{"compound": "CH2CHOH adsorbed on Rh(111)", "method": "optB88-vdW//rev-vdW-DF2", "remark": "the same calculation in rev-vdW-DF2 missed its lab check on binding energies", "adsorption free energy in the harmonic approximation at 200 °C and 10 Pa [eV]": 0.02, "adsorption free energy in the harmonic approximation at 300 °C and 10 Pa [eV]": 0.30, "adsorption free energy in the harmonic approximation at 400 °C and 10 Pa [eV]": 0.57}
{"compound": "Ru monomer at an A step (square microfacet) on Ru(0001), with In at every third edge site", "method": "transition-state theory on PBEsol", "remark": "the same calculation in r2SCAN+rVV10 missed its lab check on barriers; the adatom is metastable, as it's lower once it enters or rearranges the surface; the added element's arrangement is assumed", "hop frequency per pathway on the terrace at 25 °C [s⁻¹]": 0.0059, "hop frequency per pathway on the terrace at 100 °C [s⁻¹]": 5.4, "hop frequency per pathway on the terrace at 250 °C [s⁻¹]": 13000, "hop frequency per pathway on the terrace at 400 °C [s⁻¹]": 970000}
{"compound": "pristine Pt(111)", "system": "reaction MoO2Br2 → MoO2Br* + Br*, 1.07 nm² supercell, gas pressure 10 Pa", "method": "transition-state theory on rev-vdW-DF2//r2SCAN+rVV10", "remark": "this method missed its lab check on sticking probabilities; its electronic state is in doubt; the adsorbed molecule has a nearly broken bond", "Arrhenius activation energy for reaction from the adsorbed state (250 °C) [eV]": 0.78, "lg(k/s⁻¹) for the reaction starting from the adsorbed state, 250 °C": 5.2, "log10(r_fwd / s⁻¹) per site at 250 °C, reverse reaction neglected": 4.1}
{"compound": "Ge(110) covered with hydrogen except at the reacting site", "system": "band of the bend of GeH bonded to three Ge (2 modes per cell) at the reacting site before the step SiH3CH3(g) → SiH2CH3* + H* (at two bonded surface atoms (bare Ge and bare Ge)), 1.4 nm² surface cell", "method": "rev-vdW-DF2", "intensity-weighted centroid of the harmonic frequencies [cm^-1]": 546}
{"compound": "4H-carborundum", "space_group": "P63mc", "system": "C vacancy paired with a P-for-Si substitution (V_C–P_Si), 4H polytype, charge 0, spin 1/2, on the quasi-cubic site of C and the quasi-cubic site of Si, about Cs symmetry, nucleus: Si with 4 C at 1.88 to 1.89 Å, 3.06 Å from the atom with the most spin, mean of 2 alike", "method": "PBEsol on HSE06 geometries", "N↑ − N↓ in the atom's Voronoi cell [electrons]": 0.019}
{"compound": "gaseous SnOI2", "system": "name: diiodooxotin", "method": "ωB97M-V without VV10//ωB97X-D3(BJ)", "electric dipole moment [D]": 3.84}
{"compound": "Ta,N-codoped t-ZrO2 (P42/nmc) with 6.25% Ta on the cation sublattice and 3.12% N on the anion sublattice", "system": "cell and ions relaxed to zero stress, single Zr30Ta2O62N2 SQS cell", "method": "r2SCAN+rVV10", "V/N_cation [Å3]": 33.64}
{"compound": "reaction AlH(EtCp)* → AlH* + (EtCp)* on Al/Ni-terminated NiAl(110)", "method": "harmonic transition-state theory on r2SCAN+rVV10//rev-vdW-DF2", "remark": "the same calculation in rev-vdW-DF2 missed its lab check on barriers", "decadic logarithm of the forward rate coefficient in s⁻¹ at 200 °C": -5.1, "decadic logarithm of the forward rate coefficient in s⁻¹ at 300 °C": -1.8, "decadic logarithm of the forward rate coefficient in s⁻¹ at 400 °C": 0.4, "base-10 logarithm of the per-site reverse rate constant in s⁻¹ at 300 °C and unit coverages": 0.6}
{"compound": "gas-phase dissociation GeMeCl⁻ → GeCl + CH3⁻", "method": "ωB97M-V//ωB97X-D3(BJ)", "remark": "not checked against measurements", "ΔE of dissociation at 0 K [eV]": 3.63}
{"compound": "the gas-phase ion-pair formation e⁻ + AlCl3(AsH3) → AlCl3⁻ + AsH3⁺ + e⁻", "method": "ωB97M-V//ωB97X-D3(BJ)", "remark": "not checked against measurements", "minimum energy thermochemically required for the reaction at 0 K [eV]": 9.07}
{"compound": "MoBr4(g) + 4 SiH4(g) → MoSi2(s) + 2 SiBr2(g) + 8 H2(g)", "method": "CCSD(T) with measured sublimation enthalpies and rev-vdW-DF2's formation energy of the solid", "reaction enthalpy at 298 K [eV]": -2.19}
{"compound": "grain boundary diffusion of Pd along the Σ7 (321)[-111] symmetric tilt boundary in fcc Au", "method": "RPBE", "remark": "the same calculation in r2SCAN missed its lab check", "segregation energy referenced to the solute's lowest-energy site in bulk Au (negative values favor segregation) [eV]": 0.04}